We ran PBE+D3(BJ) on ReSSe in P-3m1 and found that its formation energy from the elements is -0.27 eV atom⁻¹.